First-principles data

Q: What does transition-state theory on ωB97M-V//r²SCAN+rVV10 give for the reaction N2H4(g) + C2H5* → N2H3* + C2H6(g) (exchange with a surface group; the molecule's H atom bonds to the surface group's C atom, and the rest of the molecule stays on the surface) at a surface Ga atom on otherwise clean GaN(10-10) surface (next to an H-covered N atom, in-plane cell area 1.32 nm²) (remark: not checked against measurements)?
A: The log10 of the reaction rate per free site in s⁻¹ from the gas at 1 Torr and 700 °C is 1.0, the log10 of the reaction rate per free site in s⁻¹ from the gas at 1 Torr and 900 °C is 1.1, the log10 of the reaction rate per free site in s⁻¹ from the gas at 1 Torr and 1100 °C is 1.2, the log k (base 10, s⁻¹) referenced to the adsorbed state, T = 700 °C is 2.7, the log k (base 10, s⁻¹) referenced to the adsorbed state, T = 900 °C is 4.6 and the log k (base 10, s⁻¹) referenced to the adsorbed state, T = 1100 °C is 5.9.

Task: estimate the transition-state theory on HSE06-D3(BJ)//r²SCAN+rVV10 result for the etch step (*Ge)(*GeH)Ge(OH)2 + H2O(g) → (*GeH)Ge(OH)3 + *GeH (H2O breaking the Ge-Ge back bond; once the site has reacted with 1 H2O) on Ge(110), with one H on each top Ge atom (1.36 nm² cell) (remark: r2SCAN+rVV10 missed its lab check on barriers).
Answer: log10 of the reaction rate per free site in s⁻¹ from the gas phase at 1 Torr and 25 °C -10.1, log10 of the reaction rate per free site in s⁻¹ from the gas phase at 1 Torr and 250 °C -4.5, log10 of the reaction rate per free site in s⁻¹ from the gas phase at 1 Torr and 600 °C -1.4, decadic logarithm of the barrier-crossing rate constant in s⁻¹ from the adsorbed state at 25 °C -6.6, decadic logarithm of the barrier-crossing rate constant in s⁻¹ from the adsorbed state at 250 °C 1.8 and decadic logarithm of the barrier-crossing rate constant in s⁻¹ from the adsorbed state at 600 °C 6.3

Q: What does transition-state theory on r²SCAN+rVV10 give for the reaction N-Ti(NMe2)3* + N2H4 → N-Ti(NMe2)2(NHNH2)* + HNMe2 (co-reactant's ligand exchange; following N-H* + Ti(NMe2)4 → N-Ti(NMe2)3* + HNMe2; the grafted Ti is bonded to one NH of the surface) on β-Si3N4(0001) slab with 6.0 NH2 and 6.0 NH surface sites per nm² (lateral cell size 1.50 nm²) (remark: this method missed its lab check on barriers)?
A: The log10 of the reaction rate per free site (s⁻¹) from the gas phase at 1 Torr and 100 °C is -1.3, the log10 of the reaction rate per free site (s⁻¹) from the gas phase at 1 Torr and 200 °C is -0.6, the log10 of the reaction rate per free site (s⁻¹) from the gas phase at 1 Torr and 300 °C is -0.1, the log10 of the reaction rate per free site (s⁻¹) from the gas phase at 1 Torr and 400 °C is 0.2, the decadic logarithm of the unimolecular rate constant (s⁻¹) for reaction of the adsorbed complex at 100 °C is 1.4 and the decadic logarithm of the unimolecular rate constant (s⁻¹) for reaction of the adsorbed complex at 200 °C is 3.9.

Q: What does transition-state theory on rev-vdW-DF2//r²SCAN+rVV10 give for the etch step F2(g) → F (on a further Ge) + F (on a further Si), with the surface's Ge-Si parted (the first reaction of F2 near the Si-Ge back bond of (*Ge)SiF3; once the site has reacted with 2 F2) on Si0.5Ge0.5(100)-(2×1), with one F on each dimer atom (near the site: one Ge atom starts bonded to Si at 2.36, Ge at 2.43, Ge at 2.44, Ge at 2.45 Å, 1.22 nm² cell) (remark: r2SCAN+rVV10 missed its lab check on barriers; another bond may react more easily; one random arrangement of the alloy; the saddle may be that of another motion)?
A: The log10 of the reaction rate per free site (s⁻¹) from the gas at 1 Torr and 25 °C is 2.9, the log10 of the reaction rate per free site (s⁻¹) from the gas at 1 Torr and 250 °C is 3.1 and the log10 of the reaction rate per free site (s⁻¹) from the gas at 1 Torr and 600 °C is 3.3.

Task: estimate the transition-state theory on rev-vdW-DF2//r²SCAN+rVV10 result for the etch step (*O)3SiF + HBr(g) → (*O)2SiBrF + *OH (HBr breaking the Si-O back bond) on amorphous SiO2 with 4.1 OH per nm² (at the Si that starts bonded to F at 1.58, O at 1.60, O at 1.61 and O at 1.63 Å, whose 1.63 Å bond breaks, 1.45 nm² cell) (remark: r2SCAN+rVV10 missed its lab check on barriers; one patch of a glass that a learned potential made; one site of one small amorphous model; the reference surface relaxed to a lower form; the surface is metastable, as it has a lower form).
Answer: log10 of the reaction rate per free site in s⁻¹ from the gas phase at 1 Torr and 25 °C -15.0, log10 of the reaction rate per free site in s⁻¹ from the gas phase at 1 Torr and 250 °C -7.5, log10 of the reaction rate per free site in s⁻¹ from the gas phase at 1 Torr and 600 °C -3.4, decadic logarithm of the barrier-crossing rate constant in s⁻¹ from the adsorbed state at 25 °C -9.7, decadic logarithm of the barrier-crossing rate constant in s⁻¹ from the adsorbed state at 250 °C -0.5 and decadic logarithm of the barrier-crossing rate constant in s⁻¹ from the adsorbed state at 600 °C 4.3

Task: estimate the transition-state theory on r²SCAN+rVV10 result for the etch step SF4(g) → F (on 1 W) + SF3 (on 1 O) (SF4 breaking its S-F bond) on bare m-WO3(001) surface (A = 1.08 nm² per surface cell) (remark: not checked against measurements; a higher saddle may lie on the way).
Answer: log10 of the reaction rate per free site (s⁻¹) from the gas at 1 Torr and 250 °C -3.1, log10 of the reaction rate per free site (s⁻¹) from the gas at 1 Torr and 600 °C -1.6, common logarithm of the elementary-step rate constant in s⁻¹ at 25 °C, referenced to the adsorbed state -9.6, common logarithm of the elementary-step rate constant in s⁻¹ at 250 °C, referenced to the adsorbed state -0.3 and common logarithm of the elementary-step rate constant in s⁻¹ at 600 °C, referenced to the adsorbed state 4.7

Q: What does transition-state theory on RPBE//r²SCAN+rVV10 give for the etch step *Ga + *AsH2 + HBr(g) → *Ga-Br + AsH3(g) (HBr turning AsH2 into AsH3; once the site has reacted with 2 HBr) on clean (110) facet of GaAs (1.35 nm² slab model) (remark: not checked against measurements; the barrier may be largely the molecule's release from another site)?
A: The log10 of the reaction rate per free site in s⁻¹ from the gas phase at 1 Torr and 250 °C is -0.2 and the log10 of the reaction rate per free site in s⁻¹ from the gas phase at 1 Torr and 600 °C is 0.9.

Q: What does transition-state theory on RPBE//r²SCAN+rVV10 give for the ligand transfer F* + B(CH3)3 → CH3* + BF(CH3)2, which hands CH3 to the added Zr atom (originally bonded to 6 F) on β-ZrF4(100) + 1 ZrF4 unit (A = 1.54 nm² per surface cell) (remark: r2SCAN+rVV10 missed its lab check on barriers; a lower path may exist)?
A: The log10 of the reaction rate per free site (s⁻¹) from the gas at 1 Torr and 150 °C is -14.6, the log10 of the reaction rate per free site (s⁻¹) from the gas at 1 Torr and 250 °C is -12.0 and the log10 of the reaction rate per free site (s⁻¹) from the gas at 1 Torr and 350 °C is -10.2.

Q: What does transition-state theory on r²SCAN+rVV10 give for the reaction SiHCl3(g) → SiHCl2* + Cl* (dissociative adsorption) at the two atoms of one dimer (bare Si and bare Si) on 3C-SiC(001)-2×1 with H on all other surface sites (lateral cell area of 1.52 nm²) (remark: this method missed its lab check on barriers)?
A: The log10 of the reaction rate per free site in s⁻¹ from the gas at 1 Torr and 1100 °C is 2.7, the log10 of the reaction rate per free site in s⁻¹ from the gas at 1 Torr and 1350 °C is 2.5 and the log10 of the reaction rate per free site in s⁻¹ from the gas at 1 Torr and 1600 °C is 2.5.

Q: What does transition-state theory on rev-vdW-DF2//r²SCAN+rVV10 give for the etch step Br2(g) → Br (on a further H) + Br (on a further Si), with the surface's Si-Si and Si-H parted, which frees HBr, with the surface's Si-H formed (the first reaction of Br2 near the Si-Si back bond of (*Si)2SiBr2; once the site has reacted with 1 HBr) on (111) surface of silicon with one H atop every top-layer Si atom (A = 1.15 nm² per surface cell) (remark: r2SCAN+rVV10 missed its lab check on barriers; another bond may react more easily)?
A: The log10 of the reaction rate per free site (s⁻¹) from the gas at 1 Torr and 25 °C is -4.1, the log10 of the reaction rate per free site (s⁻¹) from the gas at 1 Torr and 250 °C is -1.6, the log10 of the reaction rate per free site (s⁻¹) from the gas at 1 Torr and 600 °C is -0.1, the common logarithm of the elementary-step rate constant in s⁻¹ at 25 °C, referenced to the adsorbed state is -0.1, the common logarithm of the elementary-step rate constant in s⁻¹ at 250 °C, referenced to the adsorbed state is 5.1 and the common logarithm of the elementary-step rate constant in s⁻¹ at 600 °C, referenced to the adsorbed state is 7.9.

Task: estimate the transition-state theory on rev-vdW-DF2//r²SCAN+rVV10 result for the etch step *Zn + *SH + HCl(g) → *Zn-Cl + H2S(g) (HCl turning SH into H2S) on cubic (zinc-blende) ZnS(110) with one H2S per top Zn, 1/3 dissociated as SH + H (A = 1.22 nm² per surface cell) (remark: not checked against measurements; the reference surface relaxed to a lower form).
Answer: log10 of the reaction rate per free site (s⁻¹) from the gas at 1 Torr and 25 °C 0.4, log10 of the reaction rate per free site (s⁻¹) from the gas at 1 Torr and 250 °C 1.1, log10 of the reaction rate per free site (s⁻¹) from the gas at 1 Torr and 600 °C 1.6, common logarithm of the elementary-step rate constant in s⁻¹ at 25 °C, referenced to the adsorbed state 4.8, common logarithm of the elementary-step rate constant in s⁻¹ at 250 °C, referenced to the adsorbed state 7.8 and common logarithm of the elementary-step rate constant in s⁻¹ at 600 °C, referenced to the adsorbed state 9.3

Task: estimate the transition-state theory on HSE06-D3(BJ)//r²SCAN+rVV10 result for the reaction H2O(g) → OH* + H* (dissociative adsorption; OH goes to the In atom and H to the P atom) at two bonded surface atoms (bare In and bare P) on clean InP(111)A-(2×2) surface (lateral cell area of 1.80 nm²) (remark: r2SCAN+rVV10 missed its lab check on barriers).
Answer: log10 of the reaction rate per free site in s⁻¹ from the gas at 1 Torr and 400 °C -2.1, log10 of the reaction rate per free site in s⁻¹ from the gas at 1 Torr and 550 °C -1.2, log10 of the reaction rate per free site in s⁻¹ from the gas at 1 Torr and 700 °C -0.5, log k (base 10, s⁻¹) referenced to the adsorbed state, T = 400 °C 4.2, log k (base 10, s⁻¹) referenced to the adsorbed state, T = 550 °C 5.7 and log k (base 10, s⁻¹) referenced to the adsorbed state, T = 700 °C 6.7

Q: What does transition-state theory on r²SCAN+rVV10 give for the ligand transfer F* + B(CH3)3 → CH3* + BF(CH3)2, which hands CH3 to a top Al atom (originally bonded to 2 O and 2 F) on fluorinated alpha-Al2O3(0001), 10.2 F/nm² (A = 1.37 nm² per surface cell) (remark: this method missed its lab check on barriers; the products lie above the transition state; the starting site has a lower form)?
A: The log10 of the reaction rate per free site (s⁻¹) from the gas at 1 Torr and 150 °C is -0.5, the log10 of the reaction rate per free site (s⁻¹) from the gas at 1 Torr and 250 °C is -0.4, the log10 of the reaction rate per free site (s⁻¹) from the gas at 1 Torr and 350 °C is -0.3, the common logarithm of the elementary-step rate constant in s⁻¹ at 150 °C, referenced to the adsorbed state is 7.3, the common logarithm of the elementary-step rate constant in s⁻¹ at 250 °C, referenced to the adsorbed state is 8.1 and the common logarithm of the elementary-step rate constant in s⁻¹ at 350 °C, referenced to the adsorbed state is 8.7.

Q: What does transition-state theory on HSE06-D3(BJ)//r²SCAN+rVV10 give for the reaction SbH3(g) → SbH2* + H* (dissociative adsorption; SbH2 goes to the In atom and H to the As atom) at two bonded surface atoms (bare In and bare As) on clean InAs (110) (lateral cell area of 1.57 nm²) (remark: r2SCAN+rVV10 missed its lab check on barriers)?
A: The log10 of the reaction rate per free site in s⁻¹ from the gas at 1 Torr and 400 °C is 0.4, the log10 of the reaction rate per free site in s⁻¹ from the gas at 1 Torr and 550 °C is 0.9, the log10 of the reaction rate per free site in s⁻¹ from the gas at 1 Torr and 700 °C is 1.3, the log k (base 10, s⁻¹) referenced to the adsorbed state, T = 400 °C is 5.0, the log k (base 10, s⁻¹) referenced to the adsorbed state, T = 550 °C is 6.5 and the log k (base 10, s⁻¹) referenced to the adsorbed state, T = 700 °C is 7.4.

Task: estimate the transition-state theory on ωB97M-V//r²SCAN+rVV10 result for the ligand transfer O* + CF4 → O-CF3* + F*, which hands F to a top Ti atom (originally bonded to 5 O) on adsorbate-free anatase TiO2(101) (A = 1.55 nm² per surface cell) (remark: not checked against measurements).
Answer: log10 of the reaction rate per free site (s⁻¹) from the gas at 1 Torr and 150 °C -25.9, log10 of the reaction rate per free site (s⁻¹) from the gas at 1 Torr and 250 °C -20.5, log10 of the reaction rate per free site (s⁻¹) from the gas at 1 Torr and 350 °C -16.8, common logarithm of the elementary-step rate constant in s⁻¹ at 150 °C, referenced to the adsorbed state -18.8, common logarithm of the elementary-step rate constant in s⁻¹ at 250 °C, referenced to the adsorbed state -12.8 and common logarithm of the elementary-step rate constant in s⁻¹ at 350 °C, referenced to the adsorbed state -8.8

Q: What does transition-state theory on r²SCAN+rVV10 give for the etch step CHF3(g) → CHF2 (on 1 O and 1 Ti) + F (on 1 Ti) (CHF3 breaking its C-F bond) on bare tetragonal SrTiO3(001), TiO2-ended (1.21 nm² cell) (remark: not checked against measurements)?
A: The log10 of the reaction rate per free site (s⁻¹) from the gas at 1 Torr and 25 °C is -11.7, the log10 of the reaction rate per free site (s⁻¹) from the gas at 1 Torr and 250 °C is -6.2, the log10 of the reaction rate per free site (s⁻¹) from the gas at 1 Torr and 600 °C is -3.0, the common logarithm of the elementary-step rate constant in s⁻¹ at 25 °C, referenced to the adsorbed state is -10.3, the common logarithm of the elementary-step rate constant in s⁻¹ at 250 °C, referenced to the adsorbed state is -0.6 and the common logarithm of the elementary-step rate constant in s⁻¹ at 600 °C, referenced to the adsorbed state is 4.6.